{"compound": "O on N's site in a stack of monoclinic HfO2(010) between TiN(001) electrodes with 3.7 more O per nm²", "system": "at interface 1 in the electrode's terminating plane, bound to 5 Ti, defect density 9.4×10¹³ per cm²", "method": "HSE06", "remark": "one site in one model", "Bader charge of the O atom [e]": -1.42}